DFT results

| Compound | Space group | System | Method | Remark | Result |
|---|---|---|---|---|---|
| MoPt$_2$ | Immm | - | HSE12s | - | DOS near E$_F$ (about ±0.2 eV) 0.497 states/eV per atom; mean carrier speed at the Fermi energy 6.383 10⁵ m/s |
| Fe$_2$CdSi | P4/mmm | - | WC | - | DOS near E$_F$ (about ±0.2 eV) 0.943 states/eV per atom; mean carrier speed at the Fermi energy 2.904 10⁵ m/s; spin polarisation near the Fermi level -50.98 %; maximum local spin moment 1.153 Bohr magnetons |
| ZrHf4Co | P4/mmm | +1.2% uniaxial strain along [001] | SCAN+rVV10 | - | DOS near E$_F$ (about ±0.2 eV) 1.075 states/eV per atom |
| Hf$_3$Te$_2$ | I4/mmm | +1.5% uniaxial deformation along [100] | r2SCAN+D3(BJ) | - | DOS near E$_F$ (about ±0.2 eV) 0.400 states/eV per atom; elastic strain energy 1.546 meV/atom; uniaxial tensile stress (negative in compression) 1.523 GPa |
| TaZnAl2 | I-4m2 | - | HSE12s | - | DOS near E$_F$ (about ±0.2 eV) 0.262 states/eV per atom; mean carrier speed at the Fermi energy 6.943 10⁵ m/s; modulus of rigidity (Hill average) 92.10 GPa; Hill Young's modulus E$_H$ 224.7 GPa; total-energy difference E − E_I4/mmm 4.83 meV/atom; Poisson's ratio (Hill) 0.220 |
| MoTiCSi | R3m | - | GGA-PBEsol | - | DOS near E$_F$ (about ±0.2 eV) 0.783 states/eV per atom; mean carrier speed at the Fermi energy 3.536 10⁵ m/s |
| AuAl | P2$_1$/m | +1% uniaxial deformation along [001] | optB88-vdW | - | DOS near E$_F$ (about ±0.2 eV) 0.235 states/eV per atom |
| VReSe4 | Cm | at 4 GPa | HSEsol | doubtful: differences from other cells or methods may come from unequal k-meshes, smearings or other settings | DOS near E$_F$ (about ±0.2 eV) 0.226 states/eV per atom |
| Ag$_2$Te$_3$ | Immm | - | rev-vdW-DF2 | - | DOS near E$_F$ (about ±0.2 eV) 0.301 states/eV per atom |
| ZrPdAuIn | F$\bar{4}$3m | - | rev-vdW-DF2 | - | DOS near E$_F$ (about ±0.2 eV) 0.445 states/eV per atom; mean carrier speed at the Fermi energy 5.799 10⁵ m/s |
| orthorhombic BaGeBi₂ | Cmcm, No. 63 | - | GGA-PBEsol | doubtful | DOS near E$_F$ (about ±0.2 eV) 0.385 states/eV per atom |
| MgCuSTe | P4/mmm | - | HSE | - | DOS near E$_F$ (about ±0.2 eV) 0.297 states/eV per atom; mean carrier speed at the Fermi energy 6.072 10⁵ m/s |
| Pd$_7$Al | I4/mmm | - | HSE | - | DOS near E$_F$ (about ±0.2 eV) 0.747 states/eV per atom |
| CoAu3Sn4 | P-3m1 | - | GGA-PBEsol | - | DOS near E$_F$ (about ±0.2 eV) 0.439 states/eV per atom |
| vanadium ditelluride (VTe$_2$) | P$\bar{3}$m1 | - | AM05+SOC | - | DOS near E$_F$ (about ±0.2 eV) 0.872 states/eV per atom; maximum local spin moment 1.137 Bohr magnetons; largest magnitude of the atomic orbital moment μ$_L$ 0.017 Bohr magnetons |
| Zr$_3$Nb$_3$Ir$_2$ | Pmm2 | - | HSE | - | DOS near E$_F$ (about ±0.2 eV) 0.617 states/eV per atom |
| LaRuAuGa$_2$ | P4/nmm | - | rVV10 | - | DOS near E$_F$ (about ±0.2 eV) 0.803 states/eV per atom |
| Mn$_2$CoGe | P4/mmm | under biaxial strain of -3% in the (001) plane | HSE | doubtful: it relaxed to a cell whose proportions differ from the given one's by over 8% | DOS near E$_F$ (about ±0.2 eV) 0.291 states/eV per atom; spin polarisation near the Fermi level -13.37 %; maximum local spin moment 4.184 Bohr magnetons; elastic strain energy 10.38 meV/atom; average in-plane normal stress (+ tensile, − compressive) -4.691 GPa |
| Sc$_5$SnTe$_4$ | I4/m | - | WC | - | DOS near E$_F$ (about ±0.2 eV) 0.628 states/eV per atom |
| CoPdNi$_4$ | C2/m | -1.5% uniaxial deformation along [100] | HSE | doubtful: the cells may be in different spin or electronic states, so their differences needn't come from the stated change | DOS near E$_F$ (about ±0.2 eV) 0.311 states/eV per atom; spin polarisation near the Fermi level -31.68 %; maximum local spin moment 2.106 Bohr magnetons |
| Nb$_3$Ru | Pm$\bar{3}$n | -0.5% uniaxial deformation along [111] | GGA-PBEsol | - | DOS near E$_F$ (about ±0.2 eV) 0.726 states/eV per atom; elastic strain energy 0.208 meV/atom; uniaxial tensile stress (negative in compression) -0.808 GPa |
| HfAu4Cd | C2/m | on the lattice of HfAu4Zn | r²SCAN | - | DOS near E$_F$ (about ±0.2 eV) 0.290 states/eV per atom; modulus of rigidity (Hill average) 47.39 GPa; Hill Young's modulus E$_H$ 130.9 GPa; Poisson's ratio (Hill) 0.382; polycrystalline longitudinal sound velocity 3.804 km/s; transverse acoustic velocity v$_T$ in polycrystalline form 1.665 km/s |
| SrMg$_2$Hg$_6$ | Immm | under biaxial strain of +1.2% in the (001) plane | optB88-vdW | - | DOS near E$_F$ (about ±0.2 eV) 0.333 states/eV per atom |
| CoInGe | P4/nmm | - | r²SCAN | - | DOS near E$_F$ (about ±0.2 eV) 0.348 states/eV per atom; spin polarisation near the Fermi level 1.17 %; maximum local spin moment 0.808 Bohr magnetons |
| MnFe2CoNi | Fmm2 | - | r²SCAN | - | DOS near E$_F$ (about ±0.2 eV) 0.981 states/eV per atom; spin polarisation near the Fermi level 6.53 %; maximum local spin moment 2.599 Bohr magnetons |
| CaNi2Al | P4/mmm | - | GGA-PBEsol | - | DOS near E$_F$ (about ±0.2 eV) 0.565 states/eV per atom; modulus of rigidity (Hill average) 35.35 GPa; Hill Young's modulus E$_H$ 93.69 GPa; elastic stiffness coefficient c$_{11}$ 105.2 GPa; elastic stiffness coefficient c$_{12}$ 77.96 GPa; elastic stiffness coefficient c$_{13}$ 74.84 GPa |
| HfNi$_4$S$_4$ | I$\bar{4}$2m | - | LDA | - | DOS near E$_F$ (about ±0.2 eV) 0.846 states/eV per atom |
| Fe$_6$PtPd | Fm$\bar{3}$m | +1% uniaxial deformation along [001] | GGA-PBEsol | - | DOS near E$_F$ (about ±0.2 eV) 1.098 states/eV per atom; spin polarisation near the Fermi level -58.33 %; maximum local spin moment 2.629 Bohr magnetons; orbital moment m$_{orb}$ of the most strongly magnetic element 0.072 Bohr magnetons; elastic strain energy 0.208 meV/atom; uniaxial tensile stress (negative in compression) 0.631 GPa |
| WCr$_4$Al | F$\bar{4}$3m | - | GGA-PBEsol | - | DOS near E$_F$ (about ±0.2 eV) 0.599 states/eV per atom |
| HfFe2Al | Fm-3m | +2% uniaxial strain along [110], other dimensions held | HISS | - | DOS near E$_F$ (about ±0.2 eV) 0.360 states/eV per atom; spin polarisation near the Fermi level -99.11 %; maximum local spin moment 0.700 Bohr magnetons |
| PrMo$_2$Si$_2$C | P4/mmm | (001) in-plane biaxial strain of -2.25%, no out-of-plane cell relaxation | r²SCAN | - | DOS near E$_F$ (about ±0.2 eV) 0.453 states/eV per atom; elastic strain energy 26.75 meV/atom; average in-plane normal stress (+ tensile, − compressive) -12.39 GPa |
| CaPtPdGe$_2$ | I$\bar{4}$m2 | - | GGA-PBEsol | - | DOS near E$_F$ (about ±0.2 eV) 0.516 states/eV per atom; modulus of rigidity (Hill average) 23.03 GPa; Hill Young's modulus E$_H$ 64.26 GPa; elastic stiffness coefficient c$_{11}$ 153.2 GPa; elastic stiffness coefficient c$_{12}$ 52.86 GPa; elastic stiffness coefficient c$_{13}$ 89.81 GPa |